DFT results

Task: estimate the DD-RSH-CAM result for Hf on C's site in Si2CN4 [Aea2] (remark: this charge state isn't settled).
Answer: distance between Hf and its nearest neighbor N in the +1 charge state 1.81 Å, Δr(Hf) from the lattice site, q = +1 1.91 Å, distance between Hf and its nearest neighbor N in the 0 charge state 1.85 Å, Δr(Hf) from the lattice site, q = 0 1.46 Å, distance between Hf and its nearest neighbor N in the -1 charge state 1.87 Å and Δr(Hf) from the lattice site, q = -1 1.31 Å